Calculations on the recoil ejection of AlCl from the surface of Cl-modified Al(111) (7.3 Cl nm⁻² added to the bare surface) (kick along the outward normal to the group fragment of 1 Al and 1 Cl as a whole with ligands that it shared with its neighbours, which has 8 Al-Al and 1 Cl-Al bonds to the surface and whose Al lies 5.72 Å below the highest atom, 0.83 nm² cell at 0 K) with r2SCAN molecular dynamics (remark: not checked against measurements) yield an outward kinetic energy left to the fragment of 1 Al and 1 Cl once it has escaped (estimated after a recoil of 3.503 eV) of 0.23 eV, an outward kinetic energy left to the fragment of 1 Al and 1 Cl once it has escaped (estimated after a recoil of 3.658 eV) of 0.48 eV and an outward kinetic energy left to the fragment of 1 Al and 1 Cl once it has escaped (estimated after a recoil of 3.989 eV) of 0.90 eV.